DFT results

formula & symmetry & system & functional & remark & result \\
\hline
4H-carborundum & - & Mg$_{\mathrm{Si}}$–B$_{\mathrm{Si}}$ complex, both defects at cubic (k) sites of the Si sublattice, net magnetic moment 1 μB at q = -2 and 0 μB at q = -3, not the lowest-energy form but a metastable one at q = -3 & r²SCAN & the pair isn't bound at some charges; such energies were too low in their lab check & E$_{em}$^vert (e⁻ capture, initial q = -2) 0.42 eV; Franck-Condon photoionization energy for electron release from charge -3 1.17 eV; vertical emission energy for radiative hole capture at charge state -3 1.44 eV; optical ionization energy (vertical) for hole detrapping from charge -2 2.19 eV \\
elemental silicon & - & Si$_{\mathrm{i}}$–Zn$_{\mathrm{Si}}$ complex, total magnetization (μB): 0 for q = +2, 1 for q = +1 & HSE06 & it has rearranged away from the named sites; such energies were too low in their lab check & E$_{em}$^vert (e⁻ capture, initial q = +2) 0.81 eV; Franck-Condon photoionization energy for electron release from charge +1 0.83 eV; vertical emission energy for radiative hole capture at charge state +1 0.31 eV; optical ionization energy (vertical) for hole detrapping from charge +2 0.33 eV \\
gallium monoarsenide & - & point defect Pd$_{\mathrm{Ga}}$, total magnetization (μB): 3 for q = 0, 2 for q = -1 & r²SCAN & the spin is unsure; such energies were too low in their lab check & E$_{em}$^vert (e⁻ capture, initial q = 0) 0.41 eV; Franck-Condon photoionization energy for electron release from charge -1 0.66 eV; vertical emission energy for radiative hole capture at charge state -1 0.30 eV; optical ionization energy (vertical) for hole detrapping from charge 0 0.55 eV \\
zinc-blende InP & F-43m & Mn on In's site, net spin 4 μB at charge 0 and 5 μB at charge -1 & r²SCAN & depends on the cell's size; such energies were too low in their lab check & E$_{em}$^vert (e⁻ capture, initial q = 0) 0.76 eV; Franck-Condon photoionization energy for electron release from charge -1 0.90 eV; vertical emission energy for radiative hole capture at charge state -1 0.13 eV; optical ionization energy (vertical) for hole detrapping from charge 0 0.27 eV \\
monoclinic hafnium dioxide & P2$_1$/c & N$_{\mathrm{i}}$–Ti$_{\mathrm{Hf}}$ complex, total spin moment of 0 μB in the -1 charge state and 1 μB in the -2 charge state, with a metastable structure in the -2 charge state & HISS & one charge is never the lowest (negative U); such values missed their lab check & E$_{em}$^vert (e⁻ capture, initial q = -1) 0.99 eV; Franck-Condon photoionization energy for electron release from charge -2 3.33 eV \\
β-Ga2O3 & C2/m & S on O's site, on the O site with 3 Ga neighbours at a mean 1.91 Å, net spin 1 μB at charge +1 and 0 μB at charge 0 & DD-r2SCAN & one charge is never the lowest (negative U); the host also self-traps holes; such values missed their lab check & vertical emission energy for radiative hole capture at charge state 0 0.73 eV; optical ionization energy (vertical) for hole detrapping from charge +1 2.84 eV \\
α-aluminium oxide & - & point defect Te$_{\mathrm{O}}$, total magnetization (μB): 0 for q = +6, 1 for q = +5 & HISS & it has rearranged away from the named sites; the same atoms are lower as another defect; an unsure charge correction; such values missed their lab check & E$_{em}$^vert (e⁻ capture, initial q = +6) 5.06 eV; Franck-Condon photoionization energy for electron release from charge +5 9.17 eV; vertical emission energy for radiative hole capture at charge state +5 0.27 eV; optical ionization energy (vertical) for hole detrapping from charge +6 4.38 eV \\
tetragonal strontium titanium oxide & I4/mcm & point defect Pd$_{\mathrm{Ti}}$, total magnetization (μB): 0 for q = 0, 1 for q = -1 & HISS & depends on the cell's size; may include a distortion of the host itself; such values missed their lab check & E$_{em}$^vert (e⁻ capture, initial q = 0) 0.12 eV; Franck-Condon photoionization energy for electron release from charge -1 2.85 eV; vertical emission energy for radiative hole capture at charge state -1 1.21 eV; optical ionization energy (vertical) for hole detrapping from charge 0 3.94 eV \\
A-lanthanum(III) oxide & - & point defect C$_{\mathrm{O}}$, total spin moment of 1 μB in the +5 charge state and 0 μB in the +4 charge state, with a metastable structure in the +5 charge state & DD-r2SCAN & it has rearranged away from the named sites; one charge is never the lowest (negative U); an unsure charge correction; such values missed their lab check & E$_{em}$^vert (e⁻ capture, initial q = +5) 3.30 eV \\
tetragonal germanium oxide & - & vanadium on the germanium site, total magnetization (μB): 0 for q = +1, 1 for q = 0 & r²SCAN & such energies were too low in their lab check & E$_{em}$^vert (e⁻ capture, initial q = +1) 1.35 eV; optical ionization energy (vertical) for hole detrapping from charge +1 1.16 eV \\
HfZrO4 & Pc & Sc on Hf's site, net spin 1 μB at charge 0 and 0 μB at charge -1 & HSE06 & the same atoms are lower as another defect; such energies were too low in their lab check & E$_{em}$^vert (e⁻ capture, initial q = 0) 3.60 eV \\
beta-trisilicon tetranitride & - & P$_{\mathrm{Si}}$–P$_{\mathrm{Si}}$ complex, total spin moment of 1 μB in the +1 charge state and 0 μB in the 0 charge state, with a metastable structure in the 0 charge state & HSE06 & one charge is never the lowest (negative U); such energies were too low in their lab check & E$_{em}$^vert (e⁻ capture, initial q = +1) 1.33 eV; Franck-Condon photoionization energy for electron release from charge 0 4.23 eV; vertical emission energy for radiative hole capture at charge state 0 1.53 eV; optical ionization energy (vertical) for hole detrapping from charge +1 4.44 eV \\